DFT results

We ran r²SCAN on the (011) surface plane of BaNiO5Y2 (Immm, #71) and found that its E_surf is 1.07 J/m².